Task: estimate the r²SCAN, by a search for non-collinear orders result for IrIn₆O₁₂ [R3̄, no. 148].
Answer: total magnetization from a noncollinear calculation 0.00 μB per formula unit

Task: estimate the r2SCAN result for Ga₃CuO₆ [P3̄1m, no. 162].
Answer: E_f -1.5 eV per atom

Q: What does r²SCAN+rVV10 give for Co2Zn3Sb4 [P-1]?
A: The atomic volume is 18 Å^3/atom.

Task: estimate the PBEsol+DMFT at 600 K with a fixed double counting, paramagnetic result for Ga₃In₄Co₃ [Im3̄m, no. 229] (double counting: fixed, bands: pbesol, kelvin: 600).
Answer: gap in the paramagnetic DMFT spectral function 0.0 eV, m*/m_band (DMFT) 1.59, DMFT Sommerfeld coefficient Cel/T per formula unit 31.5 mJ/(mol K²), maximum persistent local moment μ_loc (one Cartesian component, paramagnetic DMFT) 0.44 μB and largest equal-time local moment ⟨m_z²⟩^(1/2) from dynamical mean-field theory (DMFT) 1.45 μB